DFT results

amorphous InGaZnO4 with a low mass density of 5.53 g cm⁻³, O atom (bonded to 1 In and 2 Ga; 3.35 Å from the defect) at an O vacancy holding one H (charge -1; as H on metal; the missing O was bonded to 2 In and 1 Zn; nearest metals Zn at 1.7 Å, In at 1.7 Å, In at 2.3 Å, Zn at 3.2 Å and In at 3.3 Å) by HSE06 on r²SCAN geometries (remark: such values missed their lab check; a learned potential made the glass; metals trap two of the electrons, and in HSE06 such forms are almost never as stable as charge +1) → ¹⁷O quadrupolar coupling constant C_Q 4.07 MHz
a-InGaZnO (In:Ga:Zn = 2:1:1), O atom (neighbours Zn at 1.89 Å (which has 3 O), Zn at 2.00 Å (4 O), In at 2.11 Å (5 O), In at 2.26 Å (6 O); 2.7 Å from the defect) at an O vacancy holding one H (charge +1; as H on metal; the missing O was bonded to 2 In and 2 Zn; nearest metals Zn at 2.0 Å, In at 2.2 Å, In at 2.2 Å, Zn at 2.5 Å and Zn at 3.5 Å) by LAK on r²SCAN geometries (remark: such values missed their lab check; a learned potential made the glass) → ¹⁷O quadrupolar coupling constant C_Q 1.97 MHz, asymmetry ηQ of the quadrupole coupling tensor 0.56